Crystal & Symmetry & Case & Functional & Result \\
\hline
ScGe$_3$O$_6$H$_3$ & No. 160 & pressure: 3 GPa & DFT-PBEsol & hole mass (harmonic mean over directions) 3.073 m_e \\
Cs$_3$KAg$_2$As$_2$ & No. 6 & at the lattice parameters of Cs$_3$KAg$_2$P$_2$ & DFT-r2SCAN & hole mass (harmonic mean over directions) 1.691 m_e; shear modulus (Hill average) 8.85 GPa; Young's modulus (Hill average) 23.66 GPa; Poisson's ratio (Hill average) 0.338; longitudinal speed of sound in a polycrystal 2.694 km/s \\